Simulation summary

| Formula | Symmetry | Theory | Shear modulus [GPa] | E-modulus [GPa] |
|---|---|---|---|---|
| LaNiAl6 | P4/mmm, No. 123 | DFT-r2SCAN | 63 | 154 |
| La3SiSb | Cmmm, No. 65 | r²SCAN+rVV10 | 31 | 78 |
| Li2CuW2O8 | P-1, No. 2 | r²SCAN+U | 53 | 134 |
| NbW4 | C2/m, No. 12 | r²SCAN+rVV10 | 137.1 | 356 |
| LiCuTe | F-43m | DFT-r2SCAN | 25.1 | 64.3 |
| Cr(BF4)F | C2/c, No. 15 | r²SCAN+U | 7 | 17 |
| popovite (Cu5O2(AsO4)2) | - | r²SCAN+U+rVV10 | 46 | 120 |
| CaPt4Si2 | P42/mnm, No. 136 | DFT-r2SCAN | 56.7 | 154 |
| Mn2FeGa3 | C2/m, No. 12 | DFT-r2SCAN | 64 | 162 |
| KYTe2 | R-3m, No. 166 | r²SCAN+rVV10 | 20 | 51 |
| LiNbO3-type manganese metatitanate | - | r²SCAN+U | 76 | 198 |
| SiTe (silicon monotelluride) | R3m, No. 160 | r²SCAN+rVV10 | 39 | 89 |